Calculated properties

| Crystal | Space group | System | Functional | Result |
|---|---|---|---|---|
| CuSnF7 | I4mm | - | DFT (r2SCAN) | volumetric mass density 4.56 g cm⁻³; formation energy ΔE_cp relative to the most competing phases 109 meV per atom; crystal binding energy relative to isolated atoms 3.52 eV atom⁻¹ |
| RbGa3 | I-4m2, No. 119 | - | DFT-PBE | heat of formation -0.16 eV atom⁻¹ |
| RbAlTi3O8 | Amm2 | - | DFT (r2SCAN) | volumetric mass density 3.50 g cm⁻³; formation energy ΔE_cp relative to the most competing phases 26 meV per atom; crystal binding energy relative to isolated atoms 6.34 eV atom⁻¹ |
| Cs2Hg6Te7 | P42nm | no spin | r2SCAN+rVV10 | heat of formation -0.44 eV atom⁻¹ |
| Ca2NH | Fd-3m, No. 227 | - | hybrid DFT (HSE06) | calculated smallest direct band-gap energy E_g,dir 2.48 eV |
| PtPb | P6_3/mmc, No. 194 | - | DFT (r2SCAN) | volumetric mass density 14.97 g cm⁻³; crystal binding energy relative to isolated atoms 4.56 eV atom⁻¹; D(E_F) 0.47 per eV per atom |
| CsCd2AlTe4 | P2, No. 3 | - | DFT (r2SCAN) | average volume per atom 43.8 A^3/atom |
| BaPt(CN)4 | C2/m, No. 12 | without spin polarization | DFT (r2SCAN) | heat of formation -0.25 eV atom⁻¹ |
| Ca3Sb2 | P-3m1, No. 164 | - | r2SCAN+rVV10 | calculated smallest direct band-gap energy E_g,dir 1.74 eV |
| V2Mn4AlAs | P4/mmm, No. 123 | - | DFT (r2SCAN) | volumetric mass density 6.23 g cm⁻³; formation energy ΔE_cp relative to the most competing phases 105 meV per atom; crystal binding energy relative to isolated atoms 3.85 eV atom⁻¹; D(E_F) 0.43 per eV per atom |
| hexagonal perovskite Ba5Nb4O15 | - | - | DFT (r2SCAN) | heat of formation -3.21 eV atom⁻¹ |
| Rb2CO2(C2O4) | P2/m, No. 10 | - | DFT (r2SCAN) | calculated smallest direct band-gap energy E_g,dir 3.62 eV |
| CaCoH3 | Pm-3m, No. 221 | - | DFT (r2SCAN) | volumetric mass density 3.87 g cm⁻³; formation energy ΔE_cp relative to the most competing phases 2 meV per atom; crystal binding energy relative to isolated atoms 3.28 eV atom⁻¹ |
| Rb2C6I | P-3m1, No. 164 | - | PET-MAD, harmonic (on a structure that the potential relaxed and DFT didn't) | MLIP-predicted lowest ω_opt(Γ) (< 0 if imaginary) 7 cm^-1; maximum phonon frequency at Γ from a machine-learned interatomic potential (no NAC) 1121 cm^-1; lowest phonon frequency at cell-doubling wavevectors from a machine-learning potential (negative if imaginary) 6 cm^-1; largest imaginary phonon frequency from a machine-learning potential (given as negative, 0 if none) 0 cm^-1; maximum phonon frequency (machine-learning potential) 1192 cm^-1; ⟨ω_ph⟩ (ML potential) 512 cm^-1 |
| Re4Os2BeB2 | Pbcn, No. 60 | - | DFT (r2SCAN) | heat of formation -0.16 eV atom⁻¹ |
| NaGaO2 | I-42d, No. 122 | - | r2SCAN+rVV10 | modulus of rigidity (G) 31 GPa; Young modulus 81 GPa |
| NaScIn2F6 | Fm-3m, No. 225 | - | hybrid DFT (HSE06) | calculated E_g 4.26 eV |
| low-temperature LaIr2Si2 | - | - | DFT-PBE | modulus of rigidity (G) 99.6 GPa; Young modulus 244 GPa |
| SrYCuTe3 | Cmcm, No. 63 | - | hybrid DFT (HSE06) | calculated smallest direct band-gap energy E_g,dir 1.52 eV |
| U2BN | P-3m1 | - | DFT (r2SCAN) | net spin moment 0.00 Bohr magnetons per atom |
| RbCrI3 | P6_3/mmc, No. 194 | - | DFT-PBE | heat of formation -0.76 eV atom⁻¹ |
| TiOsP | Pnma, No. 62 | - | r2SCAN+rVV10 | volumetric mass density 10.81 g cm⁻³; formation energy ΔE_cp relative to the most competing phases -51 meV per atom; crystal binding energy relative to isolated atoms 6.63 eV atom⁻¹; D(E_F) 0.59 per eV per atom |
| NaCrF3 | P-1, No. 2 | - | DFT-PBE | net spin moment 0.80 Bohr magnetons per atom |
| Ca4N3 | Fd-3m, No. 227 | - | DFT (r2SCAN) | maximum magnetic moment on an individual atom 0.39 μB; magnetization 0.09 T; spin polarization ratio at the Fermi energy (absolute value) 100 %; E(lowest non-FM order) − E(FM) 21 meV per magnetic atom |